Simulation summary

Calculations on Br₆Ge₂Mg [#164] with HSE06 yield a calculated Eg^dir of 3.126 eV.
With PBEsol, we obtain for CuO₄Zn₃ [#8] a total magnetic moment per atom of 0.11 μ_B/atom.
With PBEsol, we obtain for CsCl-type silver(I) fluoride ((001) biaxial strain, ε = -1%) (remark: without LO-TO splitting) a highest Γ-point phonon frequency of 167 cm⁻¹. In the lab, unstrained AgF (Fm-3m) shows a zone-centre TO phonon of 176 cm⁻¹ (low temperature).
Calculations on AlIn₂N₄Y [#139] with LDA (remark: doubtful: the gap is so narrow that the bands may be crossed or inverted) yield a calculated Eg^dir of 0.435 eV.